crystal, space group, experimental value, method, Reuss bulk modulus at 300 K by a learned potential [GPa]
zirconium silicate, No. 141, "bulk modulus 234 GPa (zircon, single crystal, 298 K, assumed K' of 4; data considered anomalous, high-pressure X-ray diffraction)", "a learned potential, Reuss's bound at 300 K, on a structure that the potential relaxed and DFT didn't", 227.7